Computed values

indium aluminum gallium telluride In₁₀AlGaTe₁₂, sheet
functional: DFT-r2SCAN
ΔE_mix vs. isostructural 2D In₅GaTe₆ and 2D In₅AlTe₆: -0.192 meV per atom